Computed values

* YBaCuFeO5 (P4mm), -1.2% biaxial strain in the (001) plane: DFT-PBEsol volume per atom 12.3 Å^3/atom
* SnO2 (P6222): DFT (r2SCAN) density 3.670 g/cm^3, mean distance to the closest neighbouring atom 1.925 angstrom, a 5.989 angstrom, lattice constant c 6.585 angstrom, avg. NN distance at the Sn site (4 neighbors) 1.925 angstrom [expt.: SnO2 (cassiterite, P42/mnm): density 6.9 g/cm³ (specific gravity)]
* CrMo7N8 (P3m1): DFT-PBE volume per atom 9.9 Å^3/atom
* ordered Ti0.5Hf0.5Fe2 (F-43m, no. 216): PET-OMat-S (machine-learned potential) G_Hill 67.43 GPa, E_VRH 170.2 GPa, single-crystal elastic constant C11 194.5 GPa, single-crystal elastic constant C12 81.60 GPa, single-crystal elastic constant C44 75.91 GPa
* 2H-carborundum: DFT-PBEsol lowest optical-branch frequency at the BZ center (negative for an imaginary mode) 253.4 cm-1
* Th2N2Te (I4/mmm): DFT (r2SCAN) a 4.103 angstrom, lattice constant c 13.18 angstrom, density 9.277 g/cm^3, mean distance to the closest neighbouring atom 2.600 angstrom [expt.: a = 4.094, c = 13.014 Å (U2N2Sb type, X-ray diffraction), density 9.44 g/cm³ ((Na0.25Bi0.75)2O2Cl type, X-ray density)]
* delafossite AgInO2 (R-3m): DFT-PBEsol calculated Eg 0.26 eV [expt.: band gap 1.92 eV (α, delafossite)]
* Al4PAs3 (P-43m), +1% uniaxial strain along [001]: GW (G0W0 from PBE) calculated Eg 1.85 eV